Computed values

compound, case, method, remark, result
free-standing (001) slab of polar orthorhombic (Pca21) HfO₂ with 6 cation layers, "polar c axis, 1×2 cell, 2 OH⁻ on the P+ face and 2 H⁺ on the P− face, 2 La_Hf + 1 V_O per 52 Å² cell, La in the outermost cation layer of the P− face", LDA on r²SCAN+rVV10 geometries, the same calculation in r2SCAN+rVV10 missed its lab check; includes a lasting rearrangement of the host; the doped film is only metastable with the dopants in the middle, La segregation energy with respect to the middle of the slab (negative values favour segregation) -0.894 eV per La
a-InGaZnO (In:Ga:Zn = 2:2:1), "In atom (bonded to 6 O at 2.08 to 2.28 Å), quenched sample no. 7, free of defects", r²SCAN with semicore states, "such values missed their lab check, which had only other elements; a learned potential made the glass", quadrupole coupling constant C_Q of ¹¹⁵In -219 MHz